aqueous species AsO3(OH)²⁻, tetrahedral shape, 2S + 1 = 1 by B3LYP-D4/C-PCM with 12 explicit outer waters -> As–oxo bond length (avg.) 1.692 Å, mean As–O(hydroxo) distance 1.774 Å, mean number of H-bonds donated by the solute to the outer waters 1, mean count of accepted hydrogen bonds from outer-sphere water 8.3